DFT results

gas-phase dissociation Ti(OMe)4(OH2) → Ti(OMe)3(OH2) + OCH3 / B2GP-PLYP-D3(BJ)//ωB97X-D3(BJ) (remark: not checked against measurements) / bond dissociation energy at 0 K: 4.07 eV
O2 adsorbed on monolayer WSe2 (freestanding), adsorbed as the whole molecule, 0.66 per square nanometre / r2SCAN+rVV10 (remark: not checked against measurements) / adsorption energy (negative if bound): -0.11 eV
the aqueous cleavage of the Hf-O bond of Hf(OH)3-OZr(OH)3 (a cluster model of doped or mixed HfO2) by HCl, 3 further explicit waters, etchant at 1 mol/L, its parts already together, a path on which the metal first binds the new group / ωB97M-V/SMD//B3LYP-D4 (remark: this method missed its lab check; the metal has fewer neighbors than in many solids, so may react far more easily than its film; the metal may hold too few waters; ωB97M-V's barriers on metals are below measured ones; forms with a further bridge, which can be much lower, were left out) / gas-phase electronic part of the Gibbs energy barrier at 25 °C: 50.2 kJ/mol / continuum solvation part of the Gibbs energy barrier at 25 °C: 29.1 kJ/mol / zero-point part of the Gibbs energy barrier at 25 °C: 0.6 kJ/mol / thermal enthalpy part of the Gibbs energy barrier at 25 °C: -4.0 kJ/mol / entropic (-TΔS) part of the Gibbs energy barrier at 25 °C: 6.1 kJ/mol
neutral Li atom interacting with a neutral Ta atom in vacuum, lowest-energy state found, separate α and β spatial orbitals / scalar-relativistic ωB97M-V (remark: unlike r2SCAN's) / net number of unpaired spins (0.4 Å apart): 0.00 / net number of unpaired spins (1.6 Å apart): 0.00
LaNiIn4 (Cmcm, No. 63), crystal structure from r2SCAN, cell edges a, c, b in order of increasing length / r²SCAN / ballistic conductance per area (across the (111) plane): 0.424 ×10¹⁵ S/m²
clean (100) surface of TiN, reaction [C4H9O3P]H* + MoCl5 → [C4H9O3P]MoCl4* + HCl at a full inhibitor layer of butylphosphonic acid (bound by BuPO3H2 → PC4H10O3* + ½ H2; 5.6 per nm²), less one molecule per cell,, 10 Pa gas pressure, 1.78 nm² cell / transition-state theory on r2SCAN+rVV10 (remark: not checked against measurements; an unconfirmed saddle; each molecule is taken to wait as the bound ion; other bonds change too; with estimated vibrations) / log10 of the reverse rate constant in s⁻¹ (400 °C): 11.5
amorphous In-Ga-Zn oxide (In:Ga:Zn = 1:2:1), O atom (bonded to 3 Ga; 2.88 Å from the defect) at an O vacancy (charge 0; the missing O was bonded to 2 Ga and 1 Zn; nearest metals Zn at 1.6 Å, Ga at 1.6 Å, Ga at 1.6 Å, Ga at 3.1 Å and Ga at 3.3 Å) / r²SCAN (remark: not checked against measurements; a learned potential made the glass; with the core hole its sign may differ) / initial-state O 1s binding-energy shift (relative to its element's mean in the defect-free film): 0.69 eV / initial-state O 1s binding-energy shift (relative to the same atom without the defect): -0.13 eV
gaseous RuBr2⁻, quartet, anion of: ruthenium dibromide / ωB97X-D3(BJ) / zero-point energy: 0.035 eV
amorphous In-Ga-O with In:Ga = 1:5, O atom (bonded to 1 In and 2 Ga; 3.93 Å from the defect) at interstitial H (charge +1; as a hydroxyl; nearest metals Ga at 2.4 Å, Ga at 2.5 Å, In at 2.7 Å, Ga at 2.8 Å and Ga at 3.0 Å) / HSE06 on r2SCAN geometries (remark: such values missed their lab check; a learned potential made the glass) / quadrupole coupling C_Q of ¹⁷O: 4.19 MHz
amorphous Ga-Zn-O with Ga:Zn = 5:1, O atom (neighbours Ga at 1.81 Å (which has 3 O), Ga at 1.86 Å (4 O), Zn at 2.03 Å (3 O); 2.88 Å from the defect) at an O vacancy (charge +1; the missing O was bonded to 3 Ga; nearest metals Ga at 1.6 Å, Ga at 1.7 Å, Ga at 2.6 Å, Ga at 3.3 Å and Ga at 3.4 Å) / LAK on r2SCAN geometries (remark: a learned potential made the glass; the structure isn't a minimum in HSE06; this form is never the stable one in HSE06) / net s spin on the atom (in its PAW sphere): 0.005 electrons / net p spin on the atom (in its PAW sphere): 0.106 electrons
CHC(O)NC* → CNCO* + CH* on Ru(10-15) / optB88-vdW//rev-vdW-DF2 (remark: not checked against measurements) / reaction energy (each species adsorbed separately): -0.42 eV
hydroxylated monoclinic ZrO2(-111), with 4.5 bridging OH per nm², surface Zr atom (bonded to 6 O, and to Cl of the adsorbate; 1.5 Å below the adsorbate-free surface's top heavy atom; one of 2 alike) beside the adsorbed product of the step O-H* + HfCl4 → O-HfCl3* + HCl, coverage 0.75 per nm² / HSE06 ΔSCF on r2SCAN+rVV10 geometries (remark: its lab check passed, but had no case like this; the product may have lower forms; less sure for a transition metal in a compound) / core-level Zr 3d5/2 binding-energy shift (relative to the substrate's own line): -0.14 eV
pristine iridium (111) substrate, C atom (bonded to 3 H and Al) of intact adsorbed AlMe2Cl, adsorbed at an areal density of 0.98/nm² / RPBE ΔSCF on r2SCAN+rVV10 geometries (remark: its lab check passed, but had no case like this; partly dissociated, with a bond stretched by over 18%) / core-level C 1s binding energy (from the Fermi level, calibrated to one measured line): 282.98 eV
alpha-Al2O3 (R-3c), La on Al's site, neutral, La relaxed off the site, averaged over directions / r2SCAN + T-matrix and Boltzmann transport (remark: this method missed its lab check; may not be converged in the phonon mesh) / lattice thermal conductivity at 300 K (1e17 defects/cm³): 39.5 W/(m K) / lattice thermal conductivity at 300 K (1e18 defects/cm³): 39.2 W/(m K) / lattice thermal conductivity at 300 K (1e19 defects/cm³): 36.6 W/(m K) / lattice thermal conductivity at 300 K (1e20 defects/cm³): 26.2 W/(m K) / lattice thermal conductivity at 300 K (1e21 defects/cm³): 11.5 W/(m K)
CHCHCHCH_ads → CHCHCHC_ads + H_ads on silicon-terminated TiSi2(111) with the C54 structure / harmonic transition-state theory on optB88-vdW//rev-vdW-DF2 (remark: the same calculation in rev-vdW-DF2 missed its lab check on barriers) / log10 of the forward rate constant in s⁻¹ (200 °C): 2.4 / log10 of the forward rate constant in s⁻¹ (300 °C): 4.3 / log10 of the forward rate constant in s⁻¹ (400 °C): 5.6
lone Hf atom on a substrate-free pristine 1H-MoSe2 single layer / RPBE on r2SCAN+rVV10 geometries (remark: not checked against measurements; the top is a crossing of two electronic states; a lower path may be missing; a trap on the path costs more to leave; the highest hop lies on one face, not in the crossing; assumes that the spin changes freely) / barrier to pass through the sheet from where it lands: 0.32 eV
AlEt3 adsorbed on hydroxylated rutile SnO2(110), with 4.7 terminal OH and 4.7 bridging OH per nm², adsorbed as the whole molecule, 0.78 per square nanometre / rev-vdW-DF2//r2SCAN+rVV10 (remark: not checked against measurements; the gap nearly closes, so it's sensitive to the cell and method; depends on the slab's thickness; counts from the monomer, though the vapour can be largely dimers; at best metastable, as a reacted form is lower in r2SCAN+rVV10) / adsorption energy (negative if bound): -1.29 eV
H interstitial near the m-HfO2(001)/a-SiO2 interface, within amorphous SiO2, 1.5 Å off interface 1, attached to 1 O in charge state q = +1, to 1 Hf and 1 Si in charge state q = -1 / HISS (remark: one site in one model; the H stays a proton, with its electrons on the stack's own atoms; the same calculation in HSE06 missed its lab check) / effective correlation energy U (charge 0): -2.55 eV
α-cristobalite SiO2(101) slab terminated by single silanols at a coverage of 4.9 nm⁻², reaction O-H* + MoO2Cl2 → O-MoO2Cl* + HCl at a full inhibitor layer of (dimethylamino)trimethylsilane (bound by SiMe3(NMe2) + H* → SiC3H9* + C2H7N; 2.5 per nm²), 10 Pa gas pressure, 1.63 nm² cell / transition-state theory on r2SCAN+rVV10 (remark: not checked against measurements; with estimated vibrations) / Arrhenius activation energy of the reaction from the adsorbed state (400 °C): 0.84 eV / log10 of the prefactor of the reaction from the adsorbed state in s⁻¹ (400 °C): 10.6 / log10 of the rate constant of the reaction from the adsorbed state in s⁻¹ (400 °C): 4.3 / log10 of the reverse rate constant in s⁻¹ (400 °C): 9.3 / log10 of the reaction probability per collision (400 °C): -10.1
Cu2O(100) slab with 5.6 bridge-bonded OH per nm² (native Cu oxide model), bis(2,4-dimethylpentadienyl)ruthenium adsorbed, supercell area of 1.43 nm² / r2SCAN+rVV10 / shortest distance from the molecule's H to the surface's Cu: 2.56 Å / net Bader charge of the adsorbed molecule: 0.01 e
V_O in a-InGaZnO4, mean over 4 sites with 1 In + 1 Ga + 2 Zn around the O site, Fermi level at the conduction band minimum, against ½O2 / HSE (remark: a learned potential made the glass; not checked against measurements) / formation energy (charge +2): 2.95 eV
the reaction SiI2CH2CHCH2* → SiICH2CHCH2* + I* on Ni-terminated δ-Ni2Si(100) (axes b < a < c) / harmonic transition-state theory on rev-vdW-DF2 (remark: this method missed its lab check on barriers) / log10 of the forward rate constant in s⁻¹ (200 °C): 12.1 / log10 of the forward rate constant in s⁻¹ (300 °C): 12.1 / log10 of the forward rate constant in s⁻¹ (400 °C): 12.2 / log10 of the backward rate constant in s⁻¹ (300 °C, per site at unit coverages): 9.4
CH3CH2CH3 on Rh(111) / detailed balance with unit sticking on optB88-vdW//rev-vdW-DF2 (remark: the same calculation in rev-vdW-DF2 missed its lab check on binding energies) / log10 of the desorption rate constant in s⁻¹ (200 °C): 10.1 / log10 of the desorption rate constant in s⁻¹ (300 °C): 10.9 / log10 of the desorption rate constant in s⁻¹ (400 °C): 11.5
LaCl⁻ formation by electron attachment to gas-phase LaOCl with loss of a neutral oxygen atom / B2GP-PLYP-D3(BJ)//ωB97X-D3(BJ) (remark: not checked against measurements; spin-contaminated) / thermochemical threshold energy at 0 K: 6.68 eV